1. short-circuited thin-film capacitor of (001)-oriented P4mm PbTiO$_3$ contacted by the RuO$_2$ planes of two SrRuO$_3$(001) electrodes, 17 cation planes thick, ending in PbO, cubic perovskite SrRuO3 strained to fit the film, abrupt single-domain model, with Ca in place of all the outermost cations at its top interface, polarized away from the top interface, at the interface that the polarization points away from: r2SCAN+rVV10 (remark: not checked against measurements) area-normalised count of contacts from film calcium to electrode strontium 6.6 per nm², minimum d(Ca–Sr) across the interface (film Ca, electrode Sr) 4.24 angstrom, mean contact distance between the film's calcium and the electrode's strontium atoms 4.24 angstrom